[DFT-r2SCAN] BaSrMgSi2O7 (P2_1, monoclinic): rigidity modulus = 46 GPa, elastic modulus (E) = 117 GPa